{"formula": "stannite-type Cu2ZnGeTe4", "xc": "vdW-DF2", "cell volume per atom [Å³ per atom]": 31.2}
{"formula": "GeSi2", "sg": "I41/amd, no. 141", "case": "+2% uniaxial strain along [100]", "xc": "GGA-PBEsol", "cell volume per atom [Å³ per atom]": 21.1}
{"formula": "V6WGe", "sg": "Pm-3, no. 200", "xc": "GAM", "cell volume per atom [Å³ per atom]": 13.8}
{"formula": "PbAg2Se2", "sg": "P-3m1, no. 164", "xc": "vdW-DF2", "cell volume per atom [Å³ per atom]": 28.1}
{"formula": "Rb3AuCl2", "sg": "Immm, no. 71", "xc": "SG4", "cell volume per atom [Å³ per atom]": 38.1}
{"formula": "Pt4PdAu", "sg": "P2/m, no. 10", "xc": "r²SCAN", "cell volume per atom [Å³ per atom]": 15.6}
{"formula": "HgCd3S2Te2", "sg": "P3m1, no. 156", "xc": "optB88-vdW", "cell volume per atom [Å³ per atom]": 31.4}
{"formula": "Sr2SnO3Se", "sg": "Ama2, no. 40", "xc": "PBEsol0+SOC", "cell volume per atom [Å³ per atom]": 19.9}
{"formula": "LaCo2B2", "sg": "I4/mmm", "case": "at 12 GPa", "xc": "CHGNet 0.3.0 (machine-learned potential)", "cell volume per atom [Å³ per atom]": 12.0}
{"formula": "BaPtSn", "sg": "P-6m2, no. 187", "xc": "MS-PBEl", "cell volume per atom [Å³ per atom]": 30.2}
{"formula": "CsZnBiBr6", "sg": "P312, no. 149", "xc": "SevenNet-0 (machine-learned potential)", "cell volume per atom [Å³ per atom]": 41.1}
{"formula": "Mg2HgZn3O6", "sg": "P3m1, no. 156", "xc": "MACE-MPA-0 (machine-learned potential)", "cell volume per atom [Å³ per atom]": 13.2}